formula; system; method; remark; q(EF = E_VBM), Ge [e]; most stable charge state for a Fermi level at the Ge conduction-band edge [e]
an O vacancy with added F near the interface of Al2O3 on Ge(001); 0.4 Å into the amorphous Al2O3 from interface 1, the upper (001) face of Ge against Al2O3; HISS; "one site in one model; shallow levels aren't counted; includes a wider rearrangement of the stack; its depth differs with its charge"; 1; -1